Simulation summary

Mn at the Σ7 (321)[-111] symmetric tilt grain boundary in fcc Cu, substituting for Cu, 1.05 solute atoms per nm²
functional: PBEsol
magnetic moment of the Mn impurity: 3.78 μ_B